DFT results

compound & symmetry & theory & r2SCAN gap with the coupling [eV] \\
\hline
C₁₂H₆Li₂O₄ & P2₁/c & r2SCAN + SOC & 2.65 \\
CsGeAsCl6 & P312 & r2SCAN + SOC & 3.18 \\